Simulation summary

Formula	System	Theory	Remark	Result
clean Cu(111)	reaction MoCp2H2 → C10H11Mo* + H* (by C-H scission; MoCp2H2 = bis(cyclopentadienyl)dihydridomolybdenum), supercell area of 0.88 nm²	r2SCAN+rVV10	-	C-H distance at the transition state (a bond that the reaction breaks) 1.53 Å; lower bound on the transition state's imaginary frequency 1016 cm-1
C<sub>6</sub>H<sub>6</sub>/TiSi(210) adsorption system (Si-terminated surface, crystal axes chosen so that b < c < a)	-	detailed balance with unit sticking on r2SCAN+rVV10//rev-vdW-DF2	the same calculation in rev-vdW-DF2 missed its lab check on binding energies	log10 of the desorption rate constant in s⁻¹ (200 °C) 8.6; log10 of the desorption rate constant in s⁻¹ (300 °C) 9.7; log10 of the desorption rate constant in s⁻¹ (400 °C) 10.4
InGaZnO<sub>4</sub> quenched into the amorphous state at 270 K ps⁻¹	Ga atom (bonded to 4 O at 1.84 to 1.91 Å), melt-quench model no. 2, without defects	LAK on r2SCAN geometries	such values missed their lab check; a learned potential made the glass; the sign means little, as η is near 1	quadrupole coupling C_Q of ⁷¹Ga -17.3 MHz
amorphous SiO<sub>2</sub> surface with an OH density of 4.1 nm⁻²	acetic acid adsorbed, supercell area of 1.45 nm²	r2SCAN+rVV10	one patch of a glass that a learned potential made; the slab has a lower form	shortest distance from the molecule's O to the surface's H 1.74 Å; shortest distance from the molecule's H to the surface's O 1.82 Å; net Bader charge of the adsorbed molecule 0.03 e